Calculated properties

ordered Si0.5Ge0.5(100) surface (No. 58), 11.1 Å layer with hydrogen surface passivation / rMS-RPBEl / ionization energy: 4.83 eV
lithium niobite (LiNbO2) (No. 160), (11-20) slab, 7.2 Å thin film / MACE-MPA-0 (machine-learned potential) / surface energy: 1.50 J/m^2
rhodium germanide (Rh5Ge7) (No. 107) / r2SCAN+SOC / density of electronic states g(E) within roughly 0.4 eV on either side of the Fermi level: 0.396 states/eV per atom
Hf-Nb-Ga compound HfNb2Ga2 (No. 127), (100) slab, 7.0 Å thin film / DFT (PBEsol) / density of electronic states g(E) within roughly 0.2 eV on either side of the Fermi level: 1.232 states/eV per atom
Pd-In compound PdIn2 (No. 140), (100) slab, 13.1 Å thin film / WC (remark: doubtful: it includes the strain energy of another functional's geometry) / surface energy: 0.96 J/m^2
scandium germanide (Sc2Ge) (No. 129) / PET-MAD-S 1.6 (machine-learned potential) / mean atomic volume: 20.9 A^3/atom
yttrium scandium sulfide (YSc5S6) (No. 12), (010) slab, 11.0 Å thin film / BEEF-vdW (remark: doubtful) / density of electronic states g(E) within roughly 0.2 eV on either side of the Fermi level: 0.518 states/eV per atom
Ba-Sn-Bi compound Ba2SnBi2 (No. 71), (001) slab, 5.1 Å thin film / mBEEF / density of electronic states g(E) within roughly 0.2 eV on either side of the Fermi level: 0.999 states/eV per atom
GaInNAs(11-20) surface (No. 160), 9.3 Å thin film / TM (remark: doubtful: it includes the strain energy of another functional's geometry) / surface energy: 0.32 J/m^2
Nb-Rh compound NbRh (No. 10), (001) slab, 18.0 Å thin film / DFT (PBEsol) / density of electronic states g(E) within roughly 0.2 eV on either side of the Fermi level: 1.028 states/eV per atom
B2 MnPd (Pm-3m), Fe substituting for Mn, 1 in 16 / DFT (PBEsol) / substitutional energy: 0.47 eV
B-Ta2O5 (C2/c), (001) surface, 5.4 Å film / SG4 (remark: doubtful: it includes the strain energy of another functional's geometry) / surface energy: 1.59 J/m^2
CsRbNa2Zn2S4 (C2) / SOGGA / mean atomic volume: 25.2 A^3/atom
beta-MoSi2 (P6222), V substituting for Si, 1 in 18 / DFT (PBEsol) / substitutional energy: 1.54 eV
V8Al4CN3 (P-3m1), Fe substituting for Al (site 2 of 2), 8.33% Fe / PBEsol+DMFT / maximum long-time d-shell magnetic moment in the paramagnetic phase: 1.952 μ_B / largest instantaneous d-electron local moment: 2.440 μ_B
TiZrGe4O12 (No. 5), neutral oxygen vacancy defect (site 3 of 6), relative to the pure elements, supercell of 36 atoms / SevenNet-0 (machine-learned potential) / energy of formation: 3.68 eV
Ba6IrPt (R-3), (11-20) surface, 11.4 Å film / vdW-DF-cx / density of electronic states g(E) within roughly 0.2 eV on either side of the Fermi level: 0.984 states/eV per atom
Ni-Ag-In compound Ni2AgIn2, (0001) slab, thickness t ≈ 10 Å (ordered-cell indices), Al substitution at the outermost In sites / DFT (PBEsol) / average distance from each atom to its closest neighbor: 2.475 Å / thickness t measured between outermost atomic centres: 8.382 Å / minimum distance d_min from a substitution site to any atom in the rest of the slab: 2.312 Å
barium molybdenum fluoride (BaMoF6) (No. 148), (11-20) slab, 15.9 Å thin film / DFT (PBEsol) / work function: 4.38 eV
Mg-In-Sn compound Mg9In2Sn (No. 123), silver on the magnesium site (site 1 of 4), 1 out of 36 / PET-OMat-S (machine-learned potential) / substitutional energy: -0.10 eV
potassium permanganate (KMnO4) (No. 62), (001) slab, 11.1 Å thin film / r2SCAN meta-GGA / ionization energy: 7.87 eV
tantalum molybdenum vanadium selenide (Ta3MoVSe10) (No. 160), neutral molybdenum antisite on the selenium site (site 9 of 10), cell size N_atoms = 45 / HSE06 hybrid DFT / total magnetic moment per cell: 9.007 μ_B / maximum local spin moment: 1.343 μ_B
Mg2Ba2As2O (No. 139) / rSCAN / calculated E_gap: 0.64 eV
V-Ag-Al compound VAgAl2 (No. 123), (110) slab, 9.7 Å thin film / DFT (PBEsol) / work function: 4.42 eV
BeCdHgS3 (P3m1), neutral S vacancy (next to 3 Cd and 1 Hg), 24-atom cell, from the pure elements / AM05 (remark: doubtful: it includes the strain energy of another functional's geometry) / energy of formation: 1.74 eV
tantalum vanadium oxide (Ta2VO6) (No. 136) / r2SCAN meta-GGA (remark: not the ground state) / maximum local spin moment: 2.215 μ_B
SrPd2Al (P63/mmc), (10-10) surface, 7.5 Å film / DFT (PBEsol) / surface energy: 1.33 J/m^2
KICl2 (C2/c) / HSE06 hybrid DFT / length of lattice vector a: 14.91 Å / b lattice parameter: 4.986 Å / cell length c: 9.055 Å / ρ: 2.460 g/cm3 / average distance from each atom to its closest neighbor: 2.709 Å / angle between the a and c axes of the conventional cell: 108.2 °
In2Ga4PSb5 (P3m1) / DFT (PBEsol) / G_VRH: 24.85 GPa / VRH-averaged elastic modulus E: 63.77 GPa / single-crystal elastic constant C11: 80.99 GPa / single-crystal elastic constant C12: 34.70 GPa / single-crystal elastic constant C13: 25.78 GPa
yttrium scandium indium nitride (Y3Sc3In2N8) (No. 166), oxygen on the nitrogen site (site 3 of 4), 1 out of 24 / SevenNet-l3i5 (machine-learned potential) / substitutional energy: -2.72 eV
ZnCd3Se3Te(010) surface (No. 8), 6.4 Å thin film / HISS / calculated smallest valence-to-conduction band gap at the same k-point: 2.943 eV
Nb-In compound Nb3In (No. 123), neutral niobium antisite on the indium site, cell size N_atoms = 32 / r2SCAN meta-GGA / density of electronic states g(E) within roughly 0.4 eV on either side of the Fermi level: 0.700 states/eV per atom